gaseous Cu(tmeda)(C6F12O3) (C6F12O3 has SMILES [O-]C(OC([O-])(C(F)(F)F)C(F)(F)F)(C(F)(F)F)C(F)(F)F), from the crystal with space group P1, 2 formula units per primitive cell; r²SCAN on an unrelaxed geometry taken from a crystal; energy of the S = 3/2 state relative to the S = 1/2 state 538 kJ/mol